Calculated properties

Fe2TiSi in Fm-3m, (110) surface, ending in Fe2TiSi over Fe2TiSi, from the bulk band edges by r2SCAN → valence band maximum below the vacuum level 4.4 eV
ZrSnTe in P4/nmm, tetragonal, (001) face, top layer Te, then Zr by r2SCAN → displacement of surface tellurium atoms away from the middle of the slab 0.10 Å
SrCu(OH)4·H2O in P2/c, monoclinic, (100) face, top layer a half-occupied layer of O, then H and H, from the bulk band edges by r2SCAN → valence band maximum below the vacuum level 4.9 eV
TlAgTe in Pnma, orthorhombic, (100) face, top layer Te, then Ag by r²SCAN+rVV10 → scalar surface stress ½ Tr f (positive if tensile) 0.6 N/m
c-In2O3, N-H pair (N(O)–H(i)) by HSE06 (remark: N_O–H_i(+6) is lower with its parts further apart; N_O–H_i(+6) may not be converged; the host may rearrange around N_O–H_i(+6)) → metastable ε(6+/5+) − E_v 0.29 eV, metastable E_c − ε(6+/5+) 2.31 eV
orthorhombic inverse perovskite Ca3GeO in Pnma, orthorhombic, (100) face, top layer Ca, then CaGeO, from the bulk band edges by r2SCAN (remark: The ionisation energy lies outside the usual range, so it may be wrong) → conduction band minimum below the vacuum level 1.3 eV
TeO2 in Fdd2, orthorhombic, Te-site Sn (Sn(Te)) by r²SCAN with HSE06 band edges (remark: further charges may be stable) → ε(0/-) − E_v 2.32 eV, E_c − ε(0/-) 2.08 eV, ε(-/2-) − E_v 2.44 eV, E_c − ε(-/2-) 1.96 eV
Na3VOS3 in Cmc2_1, orthorhombic, (100) face, top layer Na, then S by r2SCAN → energy of occupied surface states above the valence band maximum 0.11 eV, scalar surface stress ½ Tr f (positive if tensile) 0.2 N/m
(Gd0.75La0.25)2CuO4 in I4/mmm, tetragonal, randomly substituted solid solution by r2SCAN → average volume per atom 13 Å³/atom
TiAl3-type VPt3, (101) face, top layer a half-occupied layer of V, then Pt by r2SCAN → work function Φ 4.2 eV
CaIr2P2 in P3_221, trigonal, (0001) face, top layer Ir, then P, from the bulk band edges by HSE06 → conduction band minimum below the vacuum level 4.0 eV
YAgZrS4 in Imma, orthorhombic, (001) face, top layer Zr2S4, then Ag, from the bulk band edges by r2SCAN → valence band maximum below the vacuum level 5.9 eV